DFT results

1. Zn6 cluster adsorbed on the clean ($\bar{1}$11) surface of monoclinic HfO$_2$, most stable flat-lying geometry: r2SCAN+rVV10 shortest Zn-Zn distance within the cluster 2.42 Å, shortest distance to a surface O atom 1.97 Å, net Bader charge on the cluster 0.43 e, net Hirshfeld spin moment on the cluster 0.0 μB, adhesion energy against the free cluster frozen in this shape (positive if bound) 3.79 eV
2. the reaction CHNH2* → NH2* + CH* on Si-terminated Mo3Si(110): rev-vdW-DF2 (remark: not checked against measurements) reaction energy (each species adsorbed separately) -0.39 eV